Simulation summary

Q: What does MACE-MPA-0 (machine-learned potential) give for Cu2SrSe4 (#88)?
A: The elastic stiffness constant C44 is 10.49 GPa, the VRH Poisson's ratio is 0.368, the aggregate compressional wave velocity VP is 3.453 km/s, the transverse elastic wave velocity in the polycrystal is 1.579 km/s and the elastic Debye temperature θD is 181.1 K.

Q: What does r2SCAN give for C15 Co2Ta?
A: The elastic stiffness constant C44 is 126.2 GPa, the max. atomic spin moment ms is 1.502 μB, the VRH Poisson's ratio is 0.304, the aggregate compressional wave velocity VP is 5.355 km/s, the transverse elastic wave velocity in the polycrystal is 2.841 km/s and the elastic Debye temperature θD is 403.8 K.

Q: What does PET-MAD-S 1.6 (machine-learned potential) give for HfTiSi (P4/nmm)?
A: The elastic stiffness constant C44 is 68.84 GPa and the VRH Poisson's ratio is 0.295.

Q: What does HSE06 give for KHF2 (#194)?
A: The elastic stiffness constant C44 is 2.98 GPa and the aggregate compressional wave velocity VP is 3.992 km/s.